Within PBEsol+SOC, cubic MnCo2Al in Fm-3m, no. 225 (remark: doubtful: the average over energy may be far from the value at the Fermi level itself, and can even change the other way) is found to have a density of states within about 0.4 eV of the Fermi energy of 0.766 states/eV per atom.
Within r2SCAN-L, orthorhombic Fe2Pd6Au in Fmmm, no. 69 (ferromagnetic (110) planes stacked antiferromagnetically) (remark: doubtful: it includes the strain energy of another functional's geometry) is found to have an energy relative to the ferromagnetically initialized state of 100.3 meV per Fe atom.
monoclinic LiSbS in P21/m, no. 11 was studied in vdW-DF2, where its computed VBM–CBM gap equals 0.0 eV.
Within HSE06, trigonal Rh2Ga2Sn in P-3m1, no. 164 is found to have a formation energy of -0.6 eV atom⁻¹.
orthorhombic CdHgS2 in Pna21, no. 33 (+1.5% (001) biaxial strain) was studied in PBEsol, where its cell volume per atom equals 25 Å³/atom.
tetragonal LaAu4In3 in P4/mmm, no. 123 was studied in HSE06, where its density of states within about 0.2 eV of the Fermi energy equals 0.400 states/eV per atom.
Within r2SCAN, orthorhombic Sr4AgCu3 in Pmm2, no. 25 is found to have a formation energy of -0.1 eV atom⁻¹.
Within LDA, Au3Cu3Ga2 in Pmmm is found to have a cell volume per atom of 14 Å³/atom.
Within LDA, tetragonal Co5Ga4Al in P4/mmm, no. 123 (uniaxially strained by -1.5% along [110]) is found to have a computed VBM–CBM gap of 0.0 eV.
Within HSE06, tetragonal ZnTa4In5 in P4/mmm, no. 123 is found to have a formation energy of 0.2 eV atom⁻¹.
Within PET-OMat-S (machine-learned potential), tetragonal RbKBa2P2 in P-4m2, no. 115 is found to have a single-crystal elastic constant C44 of 4.85 GPa, a Poisson's ratio (Hill) of 0.346, an aggregate compressional wave velocity VP of 3.234 km s⁻¹, a polycrystalline shear wave velocity of 1.570 km s⁻¹ and a θD^el of 155.0 K.
trigonal ZrAs2O6F2 in P-3m1, no. 164 (+2.4% [0001] uniaxial strain, lateral dimensions fixed) was studied in HSE06+D3, where its computed VBM–CBM gap equals 5.9 eV.
tetragonal Na4SrTe2F2 in P4/mmm, no. 123 was studied in SevenNet-0+D3(BJ) (machine-learned potential), where its single-crystal elastic constant C11 equals 35.72 GPa, its single-crystal elastic constant C12 equals 21.02 GPa, its single-crystal elastic constant C13 equals -0.17 GPa, its single-crystal elastic constant C33 equals 11.63 GPa and its single-crystal elastic constant C44 equals -1.70 GPa.
cubic In2Ge in Fm-3m, no. 225 was studied in PET-MAD-S 1.6 (machine-learned potential), where its lowest q = 0 optical phonon frequency ν_opt (minus sign if imaginary) equals 98.40 cm-1.
Within PBEsol, monoclinic MnHgCl2 in C2/m, no. 12 is found to have a magnetic moment per atom of 0.0 μB per atom.
Within PBEsol, cubic NaAc2FeS6 in Fm-3m, no. 225 is found to have a single-crystal elastic constant C44 of 2.96 GPa, a largest on-site spin moment of 1.874 μB and a Poisson's ratio (Hill) of 0.437.